We ran HISS on Ti₃Pd₂PtIn₃ in No. 189 (+1.2% uniaxial strain along [0001]) and found that its mean density of states in a window of roughly ±0.2 eV centred on E_F is 0.244 states/eV per atom, its near-E_F spin polarization is -61.87 % and its maximum local spin moment is 1.054 μB.

We ran TASK on Ru₄CuAl₃ in No. 166 and found that its calculated electronic band gap is 0.00 eV.